{"compound": "Sc3C2", "space_group": "R-3c", "method": "PBEsol", "volume per atom [A^3/atom]": 14.9}
{"compound": "WPt2", "space_group": "Immm", "method": "BLYP", "volume per atom [A^3/atom]": 16.3}
{"compound": "AlInGaBSb4", "space_group": "Pm", "method": "r2SCAN", "enthalpy of formation [eV per atom]": 0.02}
{"compound": "ScGaAl3N5", "space_group": "Imm2", "method": "revTPSS", "remark": "doubtful: it includes the strain energy of another functional's geometry", "enthalpy of formation [eV per atom]": -1.22}
{"compound": "Sr4Au4In3Ag", "space_group": "P1", "method": "r2SCAN", "compression modulus [GPa]": 52}
{"compound": "Fr2Tl2IBr3", "space_group": "Pm", "method": "r2SCAN", "enthalpy of formation [eV per atom]": -1.48}
{"compound": "Y2NBi", "space_group": "P4/nmm", "system": "+1% biaxial strain in the (110) plane", "method": "r²SCAN+SOC", "near-Fermi-level density of states (DOS, window half-width ≈ 0.2 eV) [states/eV per atom]": 0.067, "total energy per atom referenced to zero strain [meV/atom]": 2.621, "mean in-plane stress σ∥ (positive = tensile) [GPa]": 1.750}
{"compound": "Na2Se5", "space_group": "C2/m", "method": "TPSS", "calculated minimum direct band gap [eV]": 0.884}
{"compound": "Cu2CdSnTe3S", "space_group": "Cm", "method": "r2SCAN", "enthalpy of formation [eV per atom]": -0.32}
{"compound": "In3BP3Sb", "space_group": "P3m1", "method": "PBEsol", "volume per atom [A^3/atom]": 23.7}
{"compound": "HfCoNiSi3", "space_group": "R3m", "method": "PET-OMat-S (machine-learned potential)", "compression modulus [GPa]": 149}
{"compound": "La5Ta2O12", "space_group": "C2/m", "method": "r²SCAN+D3(BJ)-ATM", "remark": "doubtful: a missing or small moment may come from starting with too little spin, or none", "near-Fermi-level density of states (DOS, window half-width ≈ 0.4 eV) [states/eV per atom]": 0.091}